DFT results

InCuO (Cmme), at 2.5 GPa by r²SCAN → lattice constant a 5.894 Å, length of lattice vector b 8.635 Å, c lattice constant 3.855 Å, mass density 6.581 g/cm^3, average nearest-neighbour interatomic distance 1.991 Å
Ag2SnSbSe4 (P2/m), (001)-plane biaxial strain: -1.2% by r²SCAN → lattice constant a 6.877 Å, length of lattice vector b 4.006 Å, c lattice constant 7.118 Å, mass density 6.921 g/cm^3, average nearest-neighbour interatomic distance 2.834 Å, minimum distance from Se to its nearest neighbors 2.819 Å
Pt4Ni5 (C2/m), no spin by PBEsol → lattice constant a 8.268 Å, length of lattice vector b 3.662 Å, c lattice constant 7.857 Å, mass density 15.80 g/cm^3, average nearest-neighbour interatomic distance 2.568 Å
Zr4TaN4 (I4/m), (001)-plane biaxial strain: +2% by r²SCAN → lattice constant a 7.232 Å, c lattice constant 4.596 Å, mass density 8.316 g/cm^3, average nearest-neighbour interatomic distance 2.256 Å, minimum distance from Ta to its nearest neighbors 2.248 Å, longest Ta–neighbour distance in the first coordination sphere 2.248 Å